| Crystal | Symmetry | System | Functional | Remark | Directionally averaged hole effective mass (harmonic mean) [m_0] |
|---|---|---|---|---|---|
| h-BN | #194 | at p = 4.5 GPa | GGA-PBE | doubtful | 0.868 |